At the HSE06 level, Mg on Al's site next to Zn on Al's site in wurtzite AlN (space group P63mc) (charge 0, spin 1, about Cs symmetry, nucleus: N with 3 Al at 1.86 to 1.89 Å and 1 Zn at 1.93 Å, 3.18 Å from the atom with the most spin, mean of 2 alike) shows an isotropic part of the nitrogen-14 hyperfine tensor of 2.30 MHz, a dipolar hyperfine coupling T of ¹⁴N (A∥ = A$_{iso}$ + 2T) of 2.58 MHz, a C$_Q$(¹⁴N) of 1.35 MHz, an EFG asymmetry parameter η of 0.32, a local spin population from Voronoi analysis of 0.135 electrons and a s-orbital spin population in the atom's PAW sphere of 0.004 electrons. At the HSE06 level, Pd on the Ga site in hexagonal gallium nitride (charge -1, spin 1, about Cs symmetry, nucleus: N with 3 Ga at 1.87 to 1.91 Å and 1 Pd at 2.15 Å, 2.15 Å from the atom with the most spin, mean of 2 alike) shows an isotropic part of the nitrogen-14 hyperfine tensor of 4.83 MHz, a dipolar hyperfine coupling T of ¹⁴N (A∥ = A$_{iso}$ + 2T) of 2.23 MHz, a C$_Q$(¹⁴N) of -1.01 MHz, an EFG asymmetry parameter η of 0.06, a local spin population from Voronoi analysis of 0.112 electrons and a s-orbital spin population in the atom's PAW sphere of 0.004 electrons. According to r2SCAN on HSE06 geometries, a defect pair of Hf on the Si site and a vacancy on the N sublattice in beta-silicon nitride (space group P6$_3$/m, no. 176) (charge -2, spin 1/2, on the N site with 3 Si at a mean 1.74 Å, about Cs symmetry, nucleus: N with 3 Si at 1.71 to 1.82 Å, 3.84 Å from the atom with the most spin, mean of 2 alike) (remark: in a test radical the isotropic part was over 25% off the all-electron value) has an isotropic part of the nitrogen-14 hyperfine tensor of 10.9 MHz and a dipolar hyperfine coupling T of ¹⁴N (A∥ = A$_{iso}$ + 2T) of 0.91 MHz. At the HSE06 level, a defect pair of Mg on the B site and an interstitial H atom in c-boron nitride (charge +1, spin 1/2, about Cs symmetry, nucleus: N with 3 B at 1.50 to 1.52 Å and 1 Mg at 1.83 Å, 2.99 Å from the atom with the most spin, mean of 2 alike) (remark: probably depends on the cell's size) shows an isotropic part of the nitrogen-14 hyperfine tensor of 1.73 MHz, a dipolar hyperfine coupling T of ¹⁴N (A∥ = A$_{iso}$ + 2T) of 3.09 MHz, a C$_Q$(¹⁴N) of -2.85 MHz, an EFG asymmetry parameter η of 0.08, a local spin population from Voronoi analysis of 0.050 electrons and a s-orbital spin population in the atom's PAW sphere of 0.001 electrons. At the HSE06 level, a defect pair of N on the O site and Zr on the La site in hexagonal lanthana (space group P$\bar{3}$m1, no. 164) (charge +3, spin 1/2, on the O site with 4 La at a mean 2.39 Å, about C1 symmetry, nucleus: N with 1 O at 1.36 Å, 1 Zr at 2.25 Å and 3 La at 2.57 to 3.26 Å, part of the defect and with the most spin) shows an isotropic part of the nitrogen-14 hyperfine tensor of 23.7 MHz, a dipolar hyperfine coupling T of ¹⁴N (A∥ = A$_{iso}$ + 2T) of 33.9 MHz, a C$_Q$(¹⁴N) of -6.60 MHz, an EFG asymmetry parameter η of 0.45, a local spin population from Voronoi analysis of 0.676 electrons and a s-orbital spin population in the atom's PAW sphere of 0.017 electrons. At the DD-PBE0 on HSE06 geometries level, Bi on Si's site in Si2N2O (space group Cmc21) (charge 0, spin 1/2, about C1 symmetry, nucleus: N with 2 Si at 1.69 to 1.70 Å and 1 Bi at 2.12 Å, 3.46 Å from the atom with the most spin) shows an isotropic part of the nitrogen-14 hyperfine tensor of 23.2 MHz, a dipolar hyperfine coupling T of ¹⁴N (A∥ = A$_{iso}$ + 2T) of 3.71 MHz, a C$_Q$(¹⁴N) of -2.73 MHz and a local spin population from Voronoi analysis of 0.066 electrons.